DFT results

Within r²SCAN with HSE06 band edges, a Sr<sub>i</sub> center in strontium orthostannate (space group Cmce) (remark: further charges may be stable) is found to have an ε(+1/+2) − E<sub>v</sub> of 4.53 eV, an E<sub>c</sub> − ε(+1/+2) of 0.08 eV and a donor ionization energy (0/+1) of 0.02 eV.